Computed values

crystal; space group; system; theory; ΔE vs. the undeformed cell [meV atom⁻¹]; tension-positive uniaxial stress [GPa]
SnHgSeTe; Pmm2; -2% uniaxial strain along [001]; MACE-MPA-0 (machine-learned potential); 0.581; -0.303